Calculated properties

A magnesium-for-scandium substitution (Mg_Sc) (next to 12 Al, 3 La and 1 Sc) in LaSc3Al8 (space group Cm, #8) (1/9 substitution) was studied in DFT (PBEsol), where its density of states within about 0.4 eV of the Fermi level equals 0.573 states/eV per atom.

Ag substituting for Ni (site 3 of 5) in Ni12ZnSb3 (space group P4/mmm) (4.17% Ag) was studied in DFT (LDA), where its density of states within about 0.4 eV of the Fermi level equals 0.791 states/eV per atom.

Within DFT (r2SCAN), an yttrium-for-lanthanum substitution (Y_La) in LaPdZn (space group P31m, #157) (1/9 substitution) is found to have a density of states within about 0.4 eV of the Fermi level of 0.646 states/eV per atom.

Within DFT (r2SCAN), Cu4Pt4Au (space group Imm2) is found to have a density of states within about 0.4 eV of the Fermi level of 0.626 states/eV per atom and an energy of mixing from Pt8Au and Cu8Au in the Immm structure of -119.0 meV/atom.

Zn substituting for Fe in FeCo2Ga (space group Fm-3m) (1 in 8) was studied in optB86b-vdW, where its density of states within about 0.4 eV of the Fermi level equals 0.526 states/eV per atom, its spin polarisation near the Fermi level equals -6.49 %, its net spin moment of the cell equals 34.08 μB and its largest spin moment on one atom equals 2.706 μB.

A chlorine-for-sulfur substitution (Cl_S) (site 5 of 8) in TaNb2WS8 (space group R3m, #160) (1/24 substitution) was studied in HSEsol, where its density of states within about 0.4 eV of the Fermi level equals 0.420 states/eV per atom.

Within HSE12s, a silicon-for-gallium substitution (Si_Ga) in LaGa3 (space group P63/mmc, #194) (1/18 substitution) is found to have a density of states within about 0.4 eV of the Fermi level of 0.231 states/eV per atom.

Within AM05, Ga substituting for Co in C15 TiCo2 (space group Fd-3m) (6.25% Ga) is found to have a density of states within about 0.4 eV of the Fermi level of 1.376 states/eV per atom.